Computed values

Calculations on Fe12O13 in P1 with r2SCAN+U (remark: without LO-TO splitting) yield a highest Γ-point phonon frequency of 533 1/cm. With DFT-r2SCAN, we obtain for Al4Mg2O18Si5 in Cccm (at 600 K) a Λ_median of heat-carrying phonons of 33 nm, a median velocity of the phonons responsible for heat conduction of 4.1 km s⁻¹ and a median phonon lifetime (heat-carrying modes) of 7.2 ps.